compound	space group	case	method	remark	result
the reaction Al(acac)(CH3)* → Al(CH3)* + acac* on Pt(111)	-	acac: acetylacetonate	rev-vdW-DF2	this method missed its lab check; DFT didn't follow the whole path	forward activation barrier from the adsorbed reactant 1.47 eV
SiH4(a) → SiH3(a) + H(a) on Si-terminated NbSi2(10-12) predosed to a coverage of 16.3 F atoms/nm²	-	1.53 nm² cell	rev-vdW-DF2	this method missed its lab check on clean surfaces' barriers; the layer has a lower arrangement that the search missed; the surface itself rearranges; the layer rearranges into a higher form than its reference, and a lower one may exist; may include a further rebuilding of the surface; it binds differently on the clean surface	ETS(covered) − ETS(clean), both relative to the gas phase 2.19 eV
a bilayer of MoSiGeN4 (N-Si-N-Mo-N-Ge-N from the bottom) on MoSi2N4 in AbBcBbA CbBaBbC stacking	-	sites lettered from the bottom, anions in capitals, strained to a common lattice	optB86b-vdW	not checked against measurements	VB edge position relative to E_vac on the upper side -5.991 eV; energy of the conduction band bottom with the top-side vacuum level set to zero -4.468 eV
4H-silicon carbide	P6_3mc	defect pair of the fluorine interstitial and a magnesium dopant on a silicon site (F_{i}–Mg_{Si}), in its lowest form at each charge	DD-r2SCAN	the spin is unsure; not checked against measurements	charge-state transition level (+/0) referenced to the VBM 0.69 eV; d(ET − EV)/dp, +1/0 level 2 meV/GPa; ∂(E_CBM − ε(+1/0))/∂P 1 meV/GPa
a-InGaO (In:Ga = 3:1)	-	In atom (bonded to 5 O; 3.41 Å from the defect) at interstitial H (charge -1; as a hydroxyl; nearest metals Ga at 2.3 Å, In at 2.4 Å, Ga at 2.6 Å, In at 2.6 Å and In at 3.4 Å)	HSE06 on r2SCAN geometries	such values missed their lab check, which had only other elements; a learned potential made the glass; it may ionize in a larger cell; metals trap two of the electrons, and in HSE06 such forms are almost never as stable as charge +1	C_Q(¹¹⁵In) -305 MHz
Si–N bond cleavage in the silicon nitride cluster model Si(NHSiH3)(NH2)2-NH2 by F⁻ with NH4⁺ in aqueous solution	-	3 further explicit waters, etchant at 1 mol/L, its parts already together, an alternative to the lowest path found, associative path	r2SCAN-D4/SMD//B3LYP-D4	this method missed its lab check; ωB97M-V's Si-N barriers are far below those from measured etch rates	Gibbs energy of activation at 25 °C taken as the largest increase from the reactants or any preceding minimum 38.1 kJ/mol
gallium nitride	-	defect pair of a zinc dopant on a gallium site and a magnesium dopant on a gallium site (Zn_{Ga}–Mg_{Ga}), charge -1, spin 1/2, about C1 symmetry	r2SCAN on HSE06 geometries	-	combined contribution of all gallium atoms to the net spin magnetisation -0.02 electrons; combined contribution of all magnesium atoms to the net spin magnetisation 0.01 electrons; combined contribution of all nitrogen atoms to the net spin magnetisation 0.96 electrons; combined contribution of all zinc atoms to the net spin magnetisation 0.05 electrons
β-Si3N4(0001) with 6.0 NH2 and 6.0 NH per nm²	-	band of the antisymmetric Si-N stretch of NH bonded to two Si (mixed with the bend of NH bonded to two Si; 9 modes per cell), 1.5 nm² cell	GGA-PBEsol	not checked against measurements	IR intensity per cell with the field normal to the surface 30 km/mol
h-BN	P63/mmc	Al on B's site next to Be on B's site, at the measured lattice, charge +1, spin 1, about C1 symmetry, nucleus: B with 3 N at 1.42 to 1.44 Å, 3.18 Å from the atom with the most spin	HSE	in a test radical the isotropic part was over 25% off the all-electron value	smallest-magnitude principal value of the ¹¹B hyperfine tensor -8.17 MHz; intermediate-magnitude principal value of A(¹¹B) -10.4 MHz; largest-magnitude principal value of A(¹¹B) -14.8 MHz; core contribution to A_iso(¹¹B) 2.06 MHz
HfZrO4	Pc	W on Hf's site next to a vacancy of Zr, polar orthorhombic phase, Hf and Zr in alternate (001) planes, charge -3, spin 1/2, about C1 symmetry, nucleus: O with 1 W at 1.77 Å and 1 Zr at 2.20 Å, 1.77 Å from the atom with the most spin	HSE	-	oxygen-17 hyperfine interaction tensor eigenvalue closest to zero 2.97 MHz; intermediate-magnitude principal value of the ¹⁷O hyperfine tensor -4.15 MHz; ¹⁷O principal hyperfine coupling constant (largest in magnitude) 8.15 MHz; core-polarization contribution to the ¹⁷O isotropic hyperfine coupling constant -4.71 MHz
the reaction Mo(CO)6* → Mo(CO)5* + CO* on Si-terminated Mo5Si3(110)	-	-	r2SCAN+rVV10//rev-vdW-DF2	this method puts whole depositions too far uphill; a ligand is bound by another atom than usual	energy of reaction with all species adsorbed separately -2.53 eV
rhombohedral YOF	R-3m	Co on Y's site	r2SCAN with HSE06 band edges	this method missed its lab check on levels	zero-phonon line (ZPL) for electron capture at q = 0 3.83 eV; lattice reorganization energy λ (e⁻ capture, initial q = 0) 1.38 eV; average phonon energy ⟨ħω⟩ for electron trapping at a defect of charge 0 61 meV; S (Huang–Rhys, lower bound) for e⁻ capture at q = 0 22.8; classical barrier for nonradiative electron capture in the 0 charge state 1.08 eV; luminescence band width at 300 K for capture of an electron by the defect with charge 0 0.75 eV
monoclinic zirconia	P2_1/c	defect pair of a hafnium dopant on a zirconium site and a gallium dopant on a zirconium site (Hf_{Zr}–Ga_{Zr}), charge 0, spin 1/2, about C1 symmetry, nucleus: O with 1 Ga at 2.17 Å and 2 Zr at 2.28 to 2.29 Å, with the most spin	PBEsol on HSE06 geometries	a lower, rearranged state exists	a_iso(¹⁷O) -23.6 MHz; ¹⁷O anisotropic HFCC A_aniso (A∥ = A_iso + 2A_aniso) -89.5 MHz; ¹⁷O quadrupole coupling constant -8.82 MHz; Voronoi spin population of the atom 0.623 electrons
Si3Ge (P-4m2) with C on 0.521% of the Si sites (1.9×10²⁰ cm⁻³)	-	ordered alloy, periodic array of neutral dopants, site beside 4 Si, at the undoped r2SCAN lattice, site symmetry -42m, no spin-orbit coupling	TASK on r2SCAN geometries	not checked against measurements; another form is close in energy, and other methods may prefer it	electron–dopant scattering potential (rms matrix element × cell volume) for states 0.40 Å⁻¹ apart and 0.20 eV from the band edge 39 eV Å³
amorphous phase of SnO2	-	one triplet O2 molecule, at one cell's lowest site, centred 1.28 Å from the nearest atom of the undisturbed glass, closest contact O to O 2.34 Å	PBE0-D3(BJ) on r2SCAN+rVV10 geometries	not checked against measurements; a learned potential made the glass; bonds of the glass change; the search can miss sites where the gas takes an electron or reacts	dissolution energy (referenced to the free gas, negative if favorable) 1.25 eV
hydroxylated monoclinic HfO2(-111), with 2.3 terminal OH and 2.3 bridging OH per nm²	-	C atom (bonded to 2 H, N and C; one of 2 alike) of intact adsorbed SiH3(NEt2), coverage 0.76 per nm²	PBEsol ΔSCF on r2SCAN+rVV10 geometries	not checked against measurements	core-level C 1s binding-energy shift (relative to C bonded to 2 H, N and C in gaseous SiH3(NEt2)) -1.61 eV
wurtzite ZnO	P63mc	S migration by the interstitial mechanism, path: the lowest for long-range travel within one plane, charge +2	HSE	not checked against measurements	barrier height for migration 1.34 eV
the reaction Ta(CH3)3Cl2* → Ta(CH2)(CH3)2Cl2* + H* on Al-terminated Al3Ta(110) precovered with 5.0 C2H5 per nm²	-	1.4 nm² cell	harmonic transition-state theory on rev-vdW-DF2	this method missed its lab check on clean surfaces' barriers; the layer rearranges into a higher form than its reference, and a lower one may exist; a lower path may have been missed; may be too fast, as any rise to the separated fragments isn't counted	log10(kf/s⁻¹) at 200 °C -8.5; log10(kf/s⁻¹) at 300 °C -5.0; log10(kf/s⁻¹) at 400 °C -2.6; log10 of the unblocked reaction probability per gas-surface encounter at 300 °C (no blocking by the layer) -18.9
germanium	-	defect pair of the vacancy and a substitutional phosphorus impurity (V_{Ge}–P_{Ge}), net spin 0 μB at charge -1 and 1 μB at charge -2	HISS	the spin is unsure; other motions may carry the capture; such barriers missed their lab check, and real ones can be far lower	hole capture barrier from Marcus theory (initial charge state -2) 0.46 eV
reaction Al(C2H5)2(EtCp)* → Al(C2H5)(EtCp)* + C2H5* on Al/Ru-terminated RuAl(110)	-	-	harmonic transition-state theory on RPBE//rev-vdW-DF2	an adsorbate's ring lies on the surface, and has nearly left its metal	log10(kf/s⁻¹) at 200 °C 13.0; log10(kf/s⁻¹) at 300 °C 13.1; log10(kf/s⁻¹) at 400 °C 13.1; log10(k_rev/s⁻¹) at 300 °C, per site at unit coverages 8.6
the reaction cyclo[CCHCHCHCHCH]* → CHCHCHCHCHC* on Co(0001)	-	-	optB88-vdW//rev-vdW-DF2	the same calculation in rev-vdW-DF2 missed its lab check	forward activation barrier from the adsorbed reactant 0.74 eV
vanadium disilicide	P6_222	suspended (0001)-oriented film, 1.48 nm in thickness,, 7 atomic layers	r²SCAN	magnetic here, unlike the bulk, perhaps spuriously	highest atom-resolved magnetic moment 1.39 Bohr magnetons; lowest site magnetic moment (largest moment taken as positive) -0.02 Bohr magnetons; sum of local magnetic moments per 21-atom cell 3.58 Bohr magnetons
alpha-quartz SiO2	P3221	Mg on Si's site next to interstitial Li, net spin 2 μB at charge +1 and 1 μB at charge 0	HSE	the spin is unsure; the carrier changes its orbital on the way; from an extrapolated curve; such barriers missed their lab check, and real ones can be far lower	height of the crossing point above the initial-state minimum in the configuration coordinate diagram, hole capture at q = 0 0.00 eV
Ca/Ta-codoped Hf0.5Zr0.5O2 in the antipolar Pbca phase, 3.12 cation% Ca and 6.25 cation% Ta	-	stress-free, one quasi-random Zr15Hf14Ta2CaO64 cell	r2SCAN+rVV10	-	CN_eff(Ta) 6.7; average bond distance of Ta to its bonded neighbors 2.049 angstrom; CN_eff(Hf) 6.8; average bond distance of Hf to its bonded neighbors 2.134 angstrom; CN_eff(Zr) 6.8; average bond distance of Zr to its bonded neighbors 2.147 angstrom
surface dissociation step CHCNH2* + * → CHCNH* + H* on Co/Si-terminated CoSi2(110)	-	-	optB88-vdW//rev-vdW-DF2	the same calculation in rev-vdW-DF2 missed its lab check	forward activation barrier from the adsorbed reactant 1.39 eV; apparent activation energy relative to the gas-phase reactant -1.46 eV
gaseous C2H	-	name: ethynyl radical	binary-encounter-Bethe (BEB) theory on G0W0 levels//ωB97X-D3(BJ)	not checked against measurements	peak position of the electron-impact ionization cross section 73 eV
the aqueous cleavage of the Ge-O bond of Ge(OH)3-OGe(OH)3 (a cluster model of GeO2) by OH⁻	-	6 further explicit waters, etchant at 1 mol/L, associative path	ωB97M-V/SMD//B3LYP-D4	this method missed its lab check	Gibbs energy of activation at 25 °C taken as the largest increase from the reactants or any preceding minimum 23.2 kJ/mol; log10(k_Eyring/s⁻¹) per bond at 25 °C with 1 mol/L etchant 8.7
rhombohedral barium titanate	R3m	iridium dopant on a barium site (Ir_{Ba})	HSE	this charge state isn't settled	closest iridium–oxygen distance, charge state +7 1.81 angstrom; distance of the Ir atom from the lattice site, charge +7 0.94 angstrom
splitting of surface-bound N2H4 into 2 surface-bound NH2 fragments on the (110) face of molybdenum already carrying 4.5 N(CH3)2 per square nanometer	-	1.12 nm² cell	RPBE//rev-vdW-DF2	not checked against measurements; the layer rearranges into a higher form than its reference, and a lower one may exist	energy of reaction with all species adsorbed separately -2.25 eV
2H-MoSe2 (P63/mmc) with Te on 2.08% of the Se sites (6.7×10²⁰ cm⁻³)	-	bulk layered crystal, periodic array of neutral dopants, at the undoped r2SCAN+rVV10 lattice, no spin-orbit coupling	r2SCAN on r2SCAN+rVV10 geometries	the same calculation in HSE06 missed its lab check	computed doping-induced band gap change between the host-like band edges -0.018 eV
amorphous In-Zn oxide (In:Zn = 1:2)	-	Zn atom (bonded to 4 O; 3.68 Å from the defect) at an O vacancy (charge 0; the missing O was bonded to 2 In and 2 Zn; nearest metals Zn at 1.7 Å, In at 2.1 Å, In at 2.1 Å, Zn at 2.7 Å and Zn at 3.3 Å)	r²SCAN	such values missed their lab check; a learned potential made the glass; it may ionize in a larger cell	C_Q (e²qQ/h) of ⁶⁷Zn 15.9 MHz; EFG asymmetry parameter η 0.40
gas-phase reaction HfCpCl3 + Si(OH)(OSiH3)3 → Hf(OH)Cl3 + Si(OSiH3)3(cyclo[CHCHCHCHCH])	-	second reactant: a molecular model of a lone silanol; surface modeled: silica	transition-state theory with Eckart tunneling on PBE0-D3(BJ)//ωB97X-D3(BJ)	not checked against measurements; another of the model's groups binds in the highest saddle, which may lie too low	log10 rate constant (cm3 molecule-1 s-1, 100 °C, high-P limit) -34.6; log10 rate constant (cm3 molecule-1 s-1, 200 °C, high-P limit) -31.3; log10 rate constant (cm3 molecule-1 s-1, 300 °C, high-P limit) -29.1; log10 rate constant (cm3 molecule-1 s-1, 400 °C, high-P limit) -27.5